Calculated properties

Compound  System  Functional  pre-cleavage C-Cl bond length [Å]
otherwise H-covered diamond(001)-2×1  reaction Cl* → Cl(g) (desorption of a radical) at a surface C atom, a neighbouring C bears H, 1.01 nm² cell  r2SCAN+rVV10  1.82